Computed values

With r2SCAN, we obtain for Ni2In-type BaH2 a net magnetic moment μ of 0.0 Bohr magnetons per atom.